Calculated properties

Ba₂Ag₅Ga₄ in Fmmm / r2SCAN meta-GGA / electric field gradient (EFG) V_zz at barium nuclei: 5.51 ×10²¹ V/m² / asymmetry parameter of the electric field gradient at Ba: 0.54 / magnitude of e²qQ/h at the Ba site: 31.4 MHz / highest nuclear quadrupole resonance frequency of barium: 16.5 MHz / electric field gradient (EFG) V_zz at gallium nuclei: -6.61 ×10²¹ V/m² / asymmetry parameter of the electric field gradient at Ga: 0.36